DFT results

According to PBEsol on rescaled r2SCAN geometries, a freestanding 1.07-nm-thick (100)-oriented thin film of copper (space group Fm-3m, #225) (6 atomic layers, with 7.8 F atoms/nm² adsorbed in an ordered layer on the top face) (remark: this method missed its lab check on elements' work functions) has a (Φ_top + Φ_bottom)/2 of 5.59 eV.
According to rev-vdW-DF2, CH2OH/Mo(111) has a d(C_ads–Mo_surf), shortest of 2.25 Å, a d(O_ads–Mo_surf), shortest of 2.26 Å, a max. C-H bond length (adsorbate) of 1.14 Å, an internal C-O bond length of the adsorbate of 1.49 Å and an internal O-H bond length of the adsorbate of 0.99 Å.
According to DD-RSH-CAM, Mo on Ga's site in zinc-blende GaP (space group F-43m) has a shortest Mo–P separation, defect charge +1 of 2.36 Å, an off-center displacement of Mo (charge state +1) of 0.09 Å, a shortest Mo–P separation, defect charge 0 of 2.34 Å, an off-center displacement of Mo (charge state 0) of 0.06 Å, a shortest Mo–P separation, defect charge -1 of 2.31 Å and an off-center displacement of Mo (charge state -1) of 0.00 Å.
At the r2SCAN-D4/SMD//B3LYP-D4 with no outer waters level, the reaction [HfF3(OH)3]²⁻ + HF ⇌ [HfF4(OH)2]²⁻ + H2O in aqueous solution (remark: not checked against measurements, and ωB97M-V/SMD's mean absolute error on binding constants is 8.1 log units) shows a log Keq at 25 °C of 14.1.
At the LAK on r2SCAN geometries level, a Zn atom (bonded to 4 O at 1.91 to 2.07 Å) in a-In-Zn-O (cation ratio In:Zn = 1:3) (defect-free, quenched sample 1) (remark: such values missed their lab check; a learned potential made the glass) shows a ⁶⁷Zn NQCC (C_Q) of 17.2 MHz.
According to transition-state theory on HSE06-D3(BJ)//r2SCAN+rVV10 with a ωB97M-V cluster correction, the reaction SiH4(g) → SiH3* + H* (dissociative adsorption) at the two atoms of one dimer (bare Si and bare Si) on otherwise H-covered Si(001)-2×1 (2.36 nm² cell) (remark: r2SCAN+rVV10 missed its lab check on barriers) has a log10 k_ads→TS (k in s⁻¹) at 800 °C of 10.4.
According to detailed balance with unit sticking on rev-vdW-DF2, CH3Br adsorbed on Al/Sc-terminated Al3Sc(111) (remark: this method missed its lab check on binding energies) has a log10 of the desorption rate constant in s⁻¹ at 200 °C of 8.4, a log10 of the desorption rate constant in s⁻¹ at 300 °C of 9.5 and a log10 of the desorption rate constant in s⁻¹ at 400 °C of 10.2.
According to transition-state theory on ωB97M-V//r2SCAN+rVV10, the reaction O-H* + Hf(NMe2)4 → O-Hf(NMe2)3* + HNMe2 (Hf(NMe2)4 = tetrakis(dimethylamido)hafnium) at a full inhibitor layer of acetylacetone (enol) (bound by Hacac + OH* → C5H7O2* + H2O; 3.6 per nm²), less one molecule per cell, on a-Al2O3 (7.2 OH/nm²) (1.11 nm² cell, gas at 10 Pa) (remark: not checked against measurements; an unconfirmed saddle; one patch of a glass that a learned potential made; the slab has a lower form; with estimated vibrations) has an Arrhenius activation energy for reaction from the adsorbed state (250 °C) of 1.17 eV, a common logarithm of the forward reaction rate coefficient (per second, from the adsorbed state) at 250 °C of -3.7, a base-10 logarithm of the reverse rate coefficient in s⁻¹ at 250 °C of 9.3 and a log10 of the reactive uptake coefficient at 250 °C of -14.6.